DFT results

2-atom rhodium cluster on the α-cristobalite SiO2(101) surface functionalized with 4.9 NH2 groups per nm², unreacted with the surface | HSE06+D3(BJ)//r²SCAN+rVV10 (remark: the same calculation in r2SCAN+rVV10 missed its lab check; may include a change of the surface itself; an atom lies within the surface; the surface is metastable, as it has a lower form) | total energy difference, heaped or upright configuration minus flat-lying configuration: 0.80 eV
Sn_6 on ML 1T-SnS2, unreacted with the surface | rev-vdW-DF2 (remark: the same calculation in r2SCAN+rVV10 missed its lab check) | total energy difference, heaped or upright configuration minus flat-lying configuration: 0.39 eV
In_6 adsorbed on pristine β-Si3N4(0001), unreacted with the surface | r²SCAN+rVV10 (remark: this method missed its lab check; the surface is metastable, as it has a lower form) | total energy difference, heaped or upright configuration minus flat-lying configuration: 1.11 eV
4-atom titanium nucleus on the surface of monolayer MoTe2, unreacted with the surface | PBEsol (remark: the same calculation in r2SCAN+rVV10 missed its lab check; rests on an intact structure that is metastable against reacting with the surface) | total energy difference, heaped or upright configuration minus flat-lying configuration: -0.09 eV
Sb_5 on Ru(0001)-(2×2)-O (0.25 ML, hcp sites), unreacted with the surface | RPBE (remark: the same calculation in r2SCAN+rVV10 missed its lab check) | total energy difference, heaped or upright configuration minus flat-lying configuration: 1.38 eV
a 2-atom Bi cluster on a free monolayer of MoS2, with one top S in 16 missing, unreacted with the surface | HSE06+D3(BJ)//r²SCAN+rVV10 (remark: the same calculation in r2SCAN+rVV10 missed its lab check; the flat form isn't level) | total energy difference, heaped or upright configuration minus flat-lying configuration: 0.12 eV
Pt2 on θ-TaN(0001) terminated by a full NH layer in place of the next N, unreacted with the surface | RPBE (remark: the same calculation in r2SCAN+rVV10 missed its lab check; another search's cluster is lower in this method; rests on an intact structure that is metastable against reacting with the surface; an idealized termination) | total energy difference, heaped or upright configuration minus flat-lying configuration: -1.02 eV
a 6-atom Sb cluster on Si(100)-(2×1), with one H on each dimer atom, unreacted with the surface | rev-vdW-DF2 (remark: the same calculation in r2SCAN+rVV10 missed its lab check; rests on an intact structure that is metastable against reacting with the surface; the flat form isn't level) | total energy difference, heaped or upright configuration minus flat-lying configuration: -1.94 eV